Computed values

a (10-14)-oriented ScNbN₂ surface (space group R-3m) was studied in DFT (PBE), where its specific surface energy equals 1.23 J/m².
rubidium hexafluoroplatinate(IV) (space group P-3m1) was studied in r2SCAN meta-GGA, where its total magnetic moment per atom equals 0.00 μB per atom.
Within r²SCAN, the NbN/HfO₂/SiO₂ structure (t_HfO₂ = 1.8 nm, t_SiO₂ = 1 nm) whose cap, oxygen and second planes respectively contain 1 Mg, 3 N and 2 vacancies is found to have a threshold gate voltage of 0.628 V, a log₁₀ of the gate dielectric leakage of -7.69 A/cm² and an effective workfunction of 4.85 eV.
ThTaN₃ (space group R3c) was studied in r2SCAN meta-GGA, where its enthalpy of formation equals -1.70 eV atom⁻¹.
Li₃Ca₃Cu₂P₂ (space group R3m) was studied in r2SCAN meta-GGA, where its total magnetic moment per atom equals 0.00 μB per atom.
Within r²SCAN+D4, Bi₃O₃SBr (space group Pmn2₁) is found to have a density ρ of 8.56 g/cm3 and an energy above the convex hull of competing phases of 2 meV atom⁻¹.
AcRuGa₂ (space group Cmcm) was studied in r2SCAN meta-GGA, where its enthalpy of formation equals -0.51 eV atom⁻¹.
Ce2BiN2 (space group I4/mmm) was studied in r²SCAN+rVV10, where its theoretical VBM–CBM gap equals 0.00 eV.